Calculations on initially bare Si(100), with buckled dimers (p(2×2)), after adsorbing 5.1 HF per nm² (1.18 nm² cell) with HSE06//r2SCAN+rVV10 (remark: a rebuilt layer, which a real surface needn't reach; r2SCAN+rVV10 missed its lab check on level shifts) yield a ΔE_vac vs. the unmodified surface (referenced to the potential deep in the slab) of 0.30 eV.